First-principles data

Crystal  Case  Functional  Remark  Result
underdense amorphous InGaZnO4 of density 5.53 g/cm³  In atom (bonded to 6 O; 3.34 Å from the defect) at an O vacancy (charge +2; the missing O was bonded to 2 In and 2 Zn; nearest metals In at 2.0 Å, Zn at 2.5 Å, In at 2.6 Å, Zn at 3.1 Å and Zn at 3.3 Å)  HSE06 on r²SCAN geometries  such values missed their lab check, which had only other elements; a learned potential made the glass; includes a lasting rearrangement of the glass  ¹¹⁵In NMR quadrupolar coupling parameter C_Q -283 MHz
CH3C(CH2)CH3 adsorbed on N-terminated ε-TaN(10-11)  -  detailed balance with unit sticking on rev-vdW-DF2  this method missed its lab check on binding energies  desorption rate constant at 200 °C, log10(k/s⁻¹) -2.0; desorption rate constant at 300 °C, log10(k/s⁻¹) 1.5; desorption rate constant at 400 °C, log10(k/s⁻¹) 3.9
gas-phase dissociation WF5(NEtMe)⁺ → WF4(NEtMe)⁺ + F  -  ωB97M-V//ωB97X-D3(BJ)  not checked against measurements; the ion is at best metastable  energy change on dissociation at 0 K 3.13 eV
cyclo[C(CH2CH3)(SiI2)CHCHCHCH]* decomposition to adsorbed ethylcyclopentadienyl and SiI2* over Si-terminated CoSi2(111)  -  r²SCAN+rVV10//rev-vdW-DF2  the same calculation in rev-vdW-DF2 missed its lab check  forward activation barrier from the adsorbed reactant 0.72 eV